Relaxed structures from a DFT study of interstitial H at the As core of the perfect 60° dislocation in GaAs (F-43m)

They can include metastable forms and reference structures, such as a clean host or a free molecule. Learned potentials proposed many of the starting structures, and made any amorphous part.

The defect in the dipole's cell (As288Ga288H, charge +1), relaxed in r2SCAN:
577
Lattice="18.9511 -19.7375 -0.8986 22.6495 19.7375 0.508 0 0 16.0337" pbc="T T T"
As 24.827 -0.432 -0.236
As 23.023 -3.709 0.012
Ga 18.37 -2.891 0.011
Ga 25.327 -2.867 0.01
Ga 23.185 -6.172 0.14
As 20.639 -16.86 0.217
Ga 23.014 -16.021 0.213
As 23.184 -13.556 0.237
Ga 25.546 -12.76 0.246
As 25.605 -10.271 0.226
Ga 20.928 -9.456 0.226
As 20.88 -6.995 0.169
As 27.96 -6.92 0.198
As 16.159 -3.824 0.174
As 30.34 -3.435 0.183
Ga 16.121 -16.039 0.274
As 16.274 -13.585 0.334
Ga 18.577 -12.746 0.271
As 18.625 -10.291 0.274
Ga 27.952 -9.439 0.256
Ga 16.291 -6.254 0.26
Ga 30.302 -5.992 0.264
Ga 14.068 -9.487 0.396
As 14.014 -7.064 0.402
Ga 11.651 -3.039 0.427
As 11.114 -0.667 0.404
As 11.784 -10.292 0.523
Ga 32.88 -2.739 0.492
Ga 9.472 -6.375 0.638
As 7.16 -7.051 0.736
As 40.426 -0.438 0.672
As 33.503 -0.317 0.738
Ga 35.914 0.444 0.697
As 9.472 -3.991 0.763
As 36.459 2.867 0.842
Ga 5.169 -2.857 0.89
Ga 32.137 3.97 1.011
Ga 34.443 7.04 0.969
As 5.706 -0.439 1.088
Ga 8.124 0.338 1.092
Ga 1.194 0.442 1.061
As 8.813 2.747 1.132
As 29.901 3.112 1.145
As 32.13 6.359 1.065
Ga 11.346 3.455 1.221
As 11.31 6.003 1.222
Ga 27.561 7.075 1.242
Ga 29.813 10.278 1.171
Ga 13.649 6.921 1.307
As 13.657 9.442 1.262
As 27.521 9.495 1.261
Ga 16.002 10.269 1.341
As 16.065 12.758 1.35
Ga 25.332 13.587 1.347
As 16.251 2.834 1.438
Ga 25.446 3.744 1.407
As 18.404 6.15 1.396
As 25.313 6.188 1.35
Ga 20.711 6.982 1.397
As 20.669 9.442 1.373
Ga 22.974 10.28 1.351
As 23.029 12.736 1.383
Ga 18.426 13.555 1.397
As 25.504 16.04 1.429
As 14.445 -0.548 1.526
As 23.21 2.861 1.494
Ga 18.557 3.686 1.475
As 18.624 16.019 1.461
Ga 20.998 16.862 1.473
Ga 16.676 0.39 1.667
Ga 23.638 0.425 1.73
As 21.388 -0.443 1.753
As 28.275 -0.357 1.769
As 19.54 -3.722 2.039
Ga 21.814 -2.884 1.992
As 26.608 -3.653 2.057
Ga 14.935 -2.934 2.098
Ga 28.953 -2.769 2.116
Ga 30.27 0.904 2.063
Ga 19.531 -16.024 2.228
Ga 22.033 -12.732 2.242
As 22.092 -10.268 2.231
Ga 24.421 -9.449 2.22
As 24.391 -6.974 2.159
Ga 19.71 -6.178 2.168
Ga 26.717 -6.132 2.176
As 17.197 -16.885 2.265
As 19.707 -13.566 2.268
As 29.116 -10.313 2.277
Ga 17.491 -9.483 2.293
As 17.44 -7.042 2.259
As 31.478 -6.885 2.299
Ga 15.179 -12.732 2.353
As 15.2 -10.297 2.386
Ga 12.875 -6.272 2.426
Ga 33.857 -6.122 2.449
As 12.754 -3.857 2.415
As 34.018 -3.637 2.504
Ga 10.638 -9.521 2.55
As 10.615 -7.12 2.614
Ga 36.455 -2.863 2.571
As 36.971 -0.433 2.691
Ga 39.353 0.419 2.685
Ga 6.075 -6.207 2.764
Ga 8.463 -3.091 2.811
Ga 32.571 0.731 2.787
As 6.163 -3.774 2.867
Ga 35.462 3.788 2.867
As 33.17 3.087 2.983
As 35.538 6.21 2.951
As 9.048 -0.721 3.126
As 2.276 -0.415 3.057
Ga 4.652 0.441 3.091
As 5.2 2.868 3.109
Ga 7.643 3.629 3.131
Ga 30.995 7.117 3.093
Ga 28.76 3.907 3.166
As 7.754 6.119 3.153
As 28.717 6.313 3.229
Ga 10.133 6.897 3.207
As 30.964 9.519 3.154
Ga 12.487 10.322 3.244
As 12.663 2.713 3.261
As 14.877 6.125 3.337
As 24.114 9.457 3.348
Ga 26.395 10.306 3.282
As 26.428 12.743 3.334
Ga 13.135 0.246 3.392
As 26.597 2.915 3.418
Ga 14.987 3.641 3.395
As 21.883 6.161 3.406
Ga 17.207 6.968 3.386
Ga 24.162 7.008 3.359
As 17.181 9.444 3.354
Ga 19.511 10.264 3.377
As 19.575 12.729 3.398
Ga 21.905 13.564 3.398
As 19.768 2.858 3.506
Ga 22.042 3.706 3.483
As 22.103 16.022 3.466
Ga 24.438 16.889 3.451
As 17.917 -0.448 3.708
Ga 20.174 0.414 3.704
Ga 27.049 0.5 3.723
As 24.829 -0.431 3.78
As 23.026 -3.708 4.025
Ga 18.347 -2.882 4.013
Ga 25.33 -2.868 4.021
As 16.111 -3.759 4.114
As 20.641 -16.86 4.223
Ga 23.015 -16.021 4.215
As 23.184 -13.556 4.243
Ga 25.544 -12.758 4.25
As 25.605 -10.268 4.231
Ga 20.93 -9.455 4.235
As 20.882 -6.993 4.18
As 27.958 -6.909 4.203
Ga 16.275 -6.202 4.246
Ga 23.187 -6.172 4.151
As 30.341 -3.432 4.192
Ga 16.12 -16.038 4.283
As 16.274 -13.584 4.342
Ga 18.58 -12.749 4.283
As 18.63 -10.296 4.29
Ga 27.947 -9.423 4.257
Ga 30.303 -5.988 4.272
Ga 14.07 -9.482 4.406
As 14.016 -7.057 4.414
Ga 11.65 -3.013 4.435
As 11.149 -0.636 4.407
As 11.786 -10.287 4.53
Ga 32.88 -2.738 4.501
Ga 9.477 -6.364 4.647
As 7.165 -7.044 4.744
As 40.431 -0.437 4.679
As 33.502 -0.317 4.747
Ga 35.913 0.444 4.706
As 9.479 -3.976 4.774
Ga 5.179 -2.851 4.898
As 36.459 2.867 4.851
Ga 32.138 3.972 5.019
Ga 34.444 7.044 4.976
As 5.72 -0.434 5.099
Ga 1.202 0.441 5.066
Ga 8.144 0.354 5.106
As 8.818 2.763 5.141
As 32.131 6.361 5.073
As 29.902 3.114 5.153
Ga 11.351 3.47 5.223
As 11.309 6.018 5.23
Ga 29.816 10.284 5.18
Ga 13.647 6.935 5.312
Ga 27.562 7.078 5.251
As 13.658 9.452 5.269
As 27.524 9.499 5.27
Ga 16.005 10.275 5.349
As 16.255 2.838 5.443
Ga 25.446 3.744 5.417
As 18.407 6.156 5.404
As 25.314 6.19 5.36
Ga 20.714 6.985 5.405
As 20.672 9.445 5.382
Ga 22.977 10.282 5.36
As 23.033 12.739 5.393
As 16.067 12.762 5.358
Ga 18.428 13.557 5.405
Ga 25.336 13.59 5.356
As 25.513 16.043 5.439
As 14.485 -0.555 5.468
As 23.21 2.861 5.505
Ga 18.558 3.692 5.483
As 18.626 16.021 5.469
Ga 21.001 16.863 5.48
Ga 16.701 0.393 5.657
Ga 23.62 0.423 5.738
As 21.362 -0.44 5.757
As 28.278 -0.356 5.778
As 19.526 -3.716 6.04
Ga 21.802 -2.88 5.996
As 26.61 -3.654 6.069
Ga 14.946 -2.931 6.099
Ga 28.955 -2.769 6.126
Ga 30.271 0.907 6.074
Ga 19.533 -16.026 6.236
Ga 22.036 -12.733 6.249
As 22.095 -10.268 6.239
Ga 24.423 -9.45 6.228
As 17.427 -7.016 6.25
As 24.394 -6.975 6.169
Ga 19.704 -6.173 6.175
Ga 26.72 -6.133 6.188
As 17.199 -16.885 6.272
As 19.71 -13.57 6.277
As 29.11 -10.289 6.277
Ga 17.486 -9.464 6.294
As 31.479 -6.882 6.308
Ga 15.181 -12.732 6.361
As 15.201 -10.296 6.393
Ga 12.874 -6.261 6.436
As 12.756 -3.84 6.424
Ga 33.858 -6.121 6.458
As 34.019 -3.636 6.512
Ga 10.641 -9.519 6.558
As 10.618 -7.117 6.621
Ga 36.455 -2.863 6.579
As 36.971 -0.433 6.698
Ga 39.353 0.419 6.691
Ga 6.085 -6.194 6.773
Ga 8.491 -3.065 6.824
Ga 32.572 0.732 6.796
As 6.184 -3.756 6.878
Ga 35.462 3.789 6.875
As 33.171 3.088 6.992
As 35.539 6.212 6.958
As 2.279 -0.414 7.066
Ga 4.656 0.443 7.098
As 5.194 2.871 7.115
Ga 7.63 3.634 7.135
Ga 30.997 7.118 7.101
As 9.069 -0.676 7.169
Ga 28.761 3.907 7.175
As 7.749 6.125 7.158
As 28.718 6.315 7.238
Ga 10.116 6.936 7.192
As 30.967 9.521 7.161
Ga 13.261 0.296 7.33
As 12.66 2.744 7.266
As 14.878 6.14 7.341
Ga 12.488 10.327 7.252
Ga 26.399 10.312 7.291
As 26.436 12.75 7.343
As 26.598 2.915 7.427
Ga 14.985 3.662 7.387
As 21.883 6.161 7.416
Ga 17.21 6.973 7.393
Ga 24.163 7.01 7.368
As 17.182 9.448 7.362
As 24.117 9.46 7.357
Ga 19.512 10.266 7.385
As 19.576 12.73 7.406
Ga 21.905 13.565 7.406
As 19.764 2.859 7.515
Ga 22.041 3.705 7.493
As 22.103 16.023 7.474
Ga 24.438 16.89 7.457
As 17.885 -0.445 7.732
Ga 20.153 0.413 7.719
Ga 27.046 0.5 7.728
As 24.826 -0.432 7.783
As 23.021 -3.708 8.028
Ga 18.346 -2.878 8.023
Ga 25.326 -2.868 8.028
As 16.112 -3.755 8.123
As 20.641 -16.861 8.232
Ga 23.014 -16.02 8.224
As 25.605 -10.268 8.242
Ga 20.929 -9.455 8.241
As 20.88 -6.994 8.184
As 27.96 -6.915 8.217
Ga 23.186 -6.172 8.157
As 30.341 -3.433 8.202
Ga 16.122 -16.038 8.29
As 16.275 -13.584 8.349
As 23.185 -13.555 8.253
Ga 25.545 -12.756 8.259
Ga 18.579 -12.746 8.287
As 18.627 -10.29 8.29
Ga 27.95 -9.431 8.275
Ga 16.276 -6.2 8.255
Ga 30.303 -5.989 8.283
As 11.291 -0.639 8.325
Ga 14.071 -9.483 8.412
As 14.018 -7.058 8.419
As 11.787 -10.287 8.537
Ga 11.671 -3.056 8.477
Ga 32.881 -2.738 8.51
Ga 9.482 -6.362 8.653
As 40.428 -0.438 8.686
Ga 35.915 0.444 8.714
As 7.169 -7.041 8.753
As 9.478 -3.971 8.79
As 33.503 -0.317 8.756
Ga 5.181 -2.85 8.906
As 36.46 2.867 8.859
Ga 32.138 3.972 9.027
Ga 34.445 7.043 8.984
As 5.727 -0.429 9.108
Ga 1.197 0.441 9.071
Ga 8.144 0.362 9.149
As 8.801 2.778 9.147
As 32.131 6.361 9.082
As 29.902 3.113 9.161
Ga 11.302 3.578 9.186
As 11.288 6.082 9.21
Ga 29.818 10.286 9.187
Ga 13.647 6.935 9.32
Ga 27.563 7.079 9.259
As 13.657 9.452 9.28
As 27.526 9.5 9.279
As 16.247 2.848 9.437
Ga 25.446 3.745 9.425
As 18.402 6.153 9.413
As 25.315 6.19 9.368
Ga 20.711 6.983 9.415
As 20.67 9.443 9.39
Ga 16.003 10.273 9.358
Ga 22.975 10.281 9.369
As 23.032 12.738 9.4
As 16.066 12.76 9.367
Ga 18.427 13.556 9.414
Ga 25.336 13.591 9.363
As 25.513 16.045 9.445
As 14.428 -0.54 9.519
As 23.21 2.861 9.513
Ga 18.56 3.691 9.493
As 18.625 16.019 9.477
Ga 20.999 16.862 9.487
Ga 16.658 0.418 9.681
Ga 23.624 0.423 9.742
As 21.368 -0.443 9.757
As 28.276 -0.357 9.785
As 19.528 -3.721 10.046
Ga 21.803 -2.883 10.003
As 26.608 -3.654 10.076
Ga 14.932 -2.928 10.099
Ga 28.953 -2.769 10.134
Ga 30.271 0.905 10.08
Ga 19.533 -16.024 10.244
As 22.094 -10.268 10.247
Ga 24.422 -9.45 10.238
As 24.392 -6.975 10.177
Ga 19.706 -6.177 10.18
Ga 26.718 -6.134 10.198
As 17.198 -16.885 10.281
As 19.708 -13.567 10.284
Ga 22.035 -12.733 10.258
As 29.114 -10.308 10.299
Ga 17.487 -9.47 10.299
As 17.43 -7.024 10.253
As 31.478 -6.886 10.318
Ga 15.181 -12.734 10.368
As 15.202 -10.299 10.399
Ga 12.88 -6.287 10.448
Ga 33.856 -6.123 10.467
As 12.768 -3.868 10.454
As 34.018 -3.638 10.521
Ga 10.64 -9.523 10.565
As 10.617 -7.122 10.629
Ga 36.455 -2.864 10.588
Ga 12.414 0.312 10.597
As 36.971 -0.433 10.707
Ga 39.353 0.419 10.699
Ga 6.071 -6.215 10.782
Ga 8.45 -3.117 10.844
Ga 32.572 0.731 10.804
As 6.151 -3.783 10.89
Ga 35.463 3.788 10.883
As 33.171 3.087 11
As 35.539 6.211 10.966
As 2.27 -0.416 11.07
Ga 4.643 0.444 11.102
As 5.191 2.871 11.126
Ga 7.626 3.641 11.147
Ga 30.996 7.117 11.109
As 8.999 -0.748 11.184
As 12.541 2.743 11.164
Ga 28.761 3.906 11.183
As 7.748 6.126 11.172
As 28.718 6.313 11.245
Ga 10.124 6.906 11.231
As 30.965 9.519 11.169
Ga 12.486 10.321 11.265
Ga 26.393 10.303 11.299
As 26.598 2.915 11.435
Ga 14.943 3.582 11.382
As 14.849 6.084 11.351
As 21.88 6.157 11.423
Ga 17.186 6.943 11.403
Ga 24.16 7.005 11.376
As 17.169 9.426 11.371
As 24.112 9.454 11.365
Ga 19.502 10.253 11.394
As 19.57 12.721 11.414
As 26.424 12.739 11.352
Ga 21.9 13.559 11.413
As 19.763 2.852 11.522
Ga 22.04 3.702 11.501
As 22.099 16.018 11.481
Ga 24.434 16.887 11.463
As 17.901 -0.461 11.716
Ga 20.164 0.407 11.716
Ga 27.046 0.499 11.736
As 24.826 -0.433 11.79
As 23.022 -3.709 12.037
Ga 18.348 -2.898 12.032
Ga 25.327 -2.869 12.036
As 16.11 -3.77 12.126
As 20.64 -16.861 12.24
Ga 23.014 -16.021 12.236
As 20.879 -6.995 12.192
As 27.959 -6.917 12.225
Ga 23.185 -6.172 12.166
As 30.341 -3.435 12.21
Ga 16.121 -16.038 12.299
As 23.184 -13.555 12.262
Ga 25.544 -12.758 12.273
Ga 18.578 -12.747 12.296
As 18.626 -10.292 12.298
As 25.605 -10.269 12.252
Ga 20.929 -9.456 12.25
Ga 27.95 -9.434 12.286
Ga 16.277 -6.213 12.254
Ga 30.302 -5.991 12.291
As 16.275 -13.584 12.358
Ga 14.072 -9.494 12.421
As 14.02 -7.071 12.433
As 11.137 -0.608 12.39
As 11.785 -10.291 12.545
Ga 11.656 -3.003 12.454
Ga 32.88 -2.739 12.518
H 14.087 -0.647 12.491
Ga 9.482 -6.372 12.664
As 40.427 -0.439 12.694
Ga 35.914 0.444 12.722
As 7.167 -7.046 12.761
As 9.489 -3.984 12.799
As 33.502 -0.317 12.764
Ga 5.162 -2.86 12.918
As 36.46 2.867 12.868
Ga 32.138 3.97 13.035
Ga 34.444 7.04 12.992
As 5.679 -0.437 13.119
Ga 8.078 0.345 13.136
Ga 1.197 0.441 13.08
As 32.13 6.359 13.09
As 8.776 2.746 13.159
As 29.902 3.112 13.169
Ga 11.293 3.423 13.216
As 11.301 5.985 13.243
Ga 29.816 10.281 13.196
Ga 13.638 6.909 13.332
Ga 27.562 7.076 13.267
As 13.653 9.434 13.287
As 27.524 9.497 13.287
Ga 25.446 3.743 13.433
As 18.395 6.141 13.421
As 25.313 6.188 13.376
Ga 20.706 6.975 13.421
As 20.665 9.436 13.398
Ga 15.998 10.263 13.366
Ga 22.971 10.276 13.376
As 23.026 12.733 13.409
As 16.063 12.753 13.375
Ga 18.424 13.552 13.421
Ga 25.329 13.585 13.372
As 16.229 2.807 13.451
As 23.21 2.859 13.521
Ga 18.542 3.677 13.493
As 18.623 16.017 13.485
As 25.498 16.038 13.455
Ga 20.998 16.861 13.495
Ga 16.791 0.393 13.711
Ga 23.623 0.421 13.749
As 21.366 -0.443 13.768
As 28.277 -0.358 13.792
As 14.648 -0.71 13.898
Ga 21.806 -2.882 14.012
As 19.533 -3.725 14.056
As 26.608 -3.655 14.084
Ga 28.953 -2.77 14.141
Ga 30.271 0.904 14.087
Ga 24.421 -9.45 14.247
As 24.391 -6.975 14.185
Ga 19.706 -6.182 14.191
Ga 26.718 -6.134 14.205
Ga 15.01 -3.109 14.205
As 17.198 -16.885 14.29
Ga 19.532 -16.025 14.253
As 19.708 -13.568 14.293
Ga 22.034 -12.733 14.268
As 22.092 -10.268 14.256
As 29.116 -10.322 14.303
Ga 17.487 -9.471 14.308
As 17.428 -7.025 14.263
As 31.477 -6.89 14.325
Ga 15.181 -12.735 14.378
As 15.201 -10.301 14.411
Ga 12.863 -6.284 14.448
As 12.757 -3.869 14.434
Ga 33.856 -6.125 14.474
As 34.018 -3.64 14.529
Ga 10.637 -9.533 14.574
As 10.61 -7.135 14.641
Ga 36.455 -2.865 14.596
As 36.971 -0.434 14.715
Ga 39.354 0.419 14.708
Ga 6.072 -6.212 14.789
Ga 8.453 -3.102 14.839
Ga 32.572 0.731 14.812
As 6.154 -3.78 14.893
Ga 35.462 3.788 14.892
As 33.17 3.087 15.008
As 35.538 6.211 14.975
As 9.026 -0.732 15.141
As 2.262 -0.416 15.083
Ga 4.631 0.443 15.124
As 5.189 2.868 15.138
Ga 30.994 7.113 15.117
Ga 7.629 3.63 15.169
Ga 28.761 3.904 15.191
As 7.75 6.117 15.181
Ga 10.131 6.885 15.233
As 30.962 9.514 15.178
As 12.652 2.714 15.266
As 28.716 6.311 15.254
Ga 12.486 10.315 15.27
Ga 26.393 10.303 15.307
As 26.597 2.913 15.443
Ga 14.987 3.627 15.419
As 14.872 6.112 15.359
As 21.88 6.158 15.431
Ga 17.202 6.96 15.412
Ga 24.16 7.006 15.383
As 17.177 9.437 15.379
As 24.111 9.454 15.373
Ga 19.507 10.259 15.402
As 19.571 12.725 15.423
As 26.424 12.739 15.359
Ga 21.9 13.561 15.423
Ga 13.079 0.264 15.477
As 19.761 2.853 15.529
Ga 22.037 3.704 15.507
As 22.096 16.019 15.491
Ga 24.429 16.887 15.476
Ga 20.194 0.413 15.748
Ga 27.048 0.498 15.743
As 17.943 -0.451 15.773
